Calculated properties

cubic In [Pm-3m] by LDA (VWN) -> density of states within about 0.2 eV of the Fermi energy 0.533 states/eV per atom, mean Fermi speed 13.56 10⁵ m/s
Ruddlesden–Popper Li2La2Ti3O10, at 4 gigapascals by DFT-PBEsol -> atomic volume 11.0 Å³/atom
Cu [Fm-3m] by PET-OMat-S (machine-learned potential) -> polycrystalline longitudinal sound velocity 4.848 km/s, shear sound speed (polycrystalline) 2.337 km/s, Debye characteristic temperature from elastic data 343.8 K [experimental value: longitudinal speed of sound = 5.01 km/s (298 K), transverse speed of sound = 2.27 km/s (298 K), Debye temperature = 315 K (3-layer polytype, calorimetric, fitted where Cm = half of 3R)]
rhombohedral ordered FeGe0.25Si0.75 [R3], (0001)-plane biaxial strain: +3%, cell clamped out of plane by DFT-PBE -> energy difference ΔE with respect to the unstrained lattice 28.80 meV per atom, half-trace of the in-plane stress tensor (compression negative) 12.36 GPa
ScInAl2N4 [P2/m] by SevenNet-l3i5 (machine-learned potential) -> atomic volume 10.3 Å³/atom
Li6CdGa5 [P3m1] by DFT-PBEsol -> atomic volume 15.3 Å³/atom
rhombohedral HgAsSe2 [R-3m] by LDA (VWN) -> density of states within about 0.2 eV of the Fermi energy 0.489 states/eV per atom, mean Fermi speed 6.979 10⁵ m/s
monoclinic Ta2MoVC4 [C2/m], +2% (001) biaxial strain by DFT-PBE -> atomic volume 10.7 Å³/atom
monoclinic Ba3HfTi2O9 [Cm], -2.25% (001) biaxial strain by DFT-PBEsol -> energy difference ΔE with respect to the unstrained lattice 15.56 meV per atom, half-trace of the in-plane stress tensor (compression negative) -8.639 GPa
B2 MgAg, under uniaxial strain of -1.5% in the [110] direction by PET-OMAD-S (machine-learned potential) -> energy difference ΔE with respect to the unstrained lattice 0.849 meV per atom, uniaxial normal stress (compression negative) -0.968 GPa
orthorhombic SrTiO3 [Imma] by r2SCAN+rVV10 (remark: doubtful) -> harmonic average of the effective mass of holes over crystal directions 1.381 mₑ
monoclinic Li3Cr3CoO8 [C2/m] by PBE+U -> E_f -2.17 eV atom⁻¹